Q: What does r2SCAN+rVV10 give for Fe_6 cluster adsorbed on a freestanding MoS2 monolayer with a top-side S vacancy concentration of 1/16 (most stable configuration found, no reaction with the surface) (remark: this method missed its lab check)?
A: The E_form per atom (vs. bulk metal) is 1.49 eV and the binding energy per atom relative to free atoms (positive = bound) is 3.39 eV.

Task: estimate the rev-vdW-DF2 result for a 5-atom Co cluster on bare monoclinic WO3(001) (lowest form found, unreacted with the surface) (remark: the same calculation in r2SCAN+rVV10 missed its lab check).
Answer: E_form per atom (vs. bulk metal) 1.34 eV, binding energy per atom relative to free atoms (positive = bound) 3.83 eV and E_3 + E_2 − EN (adsorbed clusters, N the total number of atoms) 0.80 eV

Q: What does PBEsol give for a 6-atom Ru cluster on α-cristobalite SiO2(101) with 2.4 OSiMe3 and 2.4 OH per nm² (lowest form found, unreacted with the surface) (remark: the same calculation in r2SCAN+rVV10 missed its lab check; may include a change of the surface itself; an atom lies within the surface)?
A: The E_form per atom (vs. bulk metal) is 3.19 eV and the binding energy per atom relative to free atoms (positive = bound) is 4.57 eV.

Task: estimate the PBEsol result for a 3-atom Ru cluster on hydroxylated monoclinic HfO2(-111), with 2.3 terminal OH and 2.3 bridging OH per nm² (most stable configuration found, no reaction with the surface) (remark: the same calculation in r2SCAN+rVV10 missed its lab check; rests on an intact structure that is metastable against reacting with the surface).
Answer: E_form per atom (vs. bulk metal) 3.59 eV and binding energy per atom relative to free atoms (positive = bound) 4.17 eV

Task: estimate the r2SCAN+rVV10 result for a 6-atom Pd cluster on Rh(111) (lowest form found, unreacted with the surface) (remark: this method missed its lab check; a larger cell may hold a lower, longer shape; the program warned about an electronic state; the slab's magnetism may be an artefact; this method wrongly makes the bulk metal magnetic).
Answer: E_form per atom (vs. bulk metal) 0.28 eV